First-principles data

| compound | system | functional | remark | calculated mean energy of the second-lowest majority-spin Re d level in the gap (above the valence band edge) [eV] | calculated bottom of the second-lowest majority-spin Re d level in the gap (above the valence band edge) [eV] | calculated top of the second-lowest majority-spin Re d level in the gap (above the valence band edge) [eV] | filling of the second-lowest majority-spin Re d level in the gap [%] | share on Re of the second-lowest majority-spin Re d level in the gap [%] |
|---|---|---|---|---|---|---|---|---|
| InGaZnO4 (R3m) with Re on 11.1% of the Zn sites (1.4×10²¹ cm⁻³) | crystal with Ga and Zn in separate layers, periodic array of neutral dopants, at the undoped r2SCAN lattice, site symmetry 1, no spin-orbit coupling | DFT-r2SCAN | not checked against measurements; another form is close in energy, and other methods may prefer it | 1.37 | 1.35 | 1.39 | 100 | 68 |